Simulation summary

Formula & System & Functional & Remark & O K-edge XAS onset shift vs. the same atom in the defect-free structure [eV] & O K-edge absorption centroid shift relative to the same atom without the defect [eV] \\
\hline
am-InGaZnO$_{4}$ & O atom (neighbours Zn at 1.89 Å (which has 4 O), Ga at 1.97 Å (4 O), In at 2.37 Å (6 O), In at 2.37 Å (6 O); 1.89 Å from the defect) at an O vacancy (charge 0; the missing O was bonded to 1 In and 2 Ga; nearest metals Ga at 1.6 Å, Ga at 1.8 Å, In at 2.3 Å, Zn at 2.9 Å and Zn at 3.0 Å) & r2SCAN with half a core hole & such values missed their lab check; a learned potential made the glass & -0.54 & -0.40 \\